Calculated properties

We ran LDA + Landauer transport on Co solute at the Σ9 (221)[1-10] STGB in fcc Ir (sitting substitutionally on Ir positions, solute excess counted as 2.25 solute atoms per nm²) (remark: the same calculation in r2SCAN missed its lab check on pure metals' clean boundaries; the functionals differ widely on the added resistance; what a magnetic solute adds depends strongly on the functional; may not be converged) and found that its specific resistance added to the clean boundary's is 0.057 fΩ m², its specific resistance is 0.662 fΩ m², its mean electron reflection probability is 56.8 % and its Landauer conductance per area is 0.8581 ×10¹⁵ S/m².